Simulation summary

Ca5Ag3 [I4/mcm] by r2SCAN+rVV10 => compression modulus 33 GPa
Mn31OsN32 [Pm-3m] by r2SCAN => compression modulus 205 GPa
BaSc8Sn2Te8 [P2/m] by r2SCAN => compression modulus 47 GPa
TlCl [Pm-3m] by r2SCAN+rVV10 => compression modulus 32 GPa [lab value: bulk modulus = 24 GPa (adiabatic)]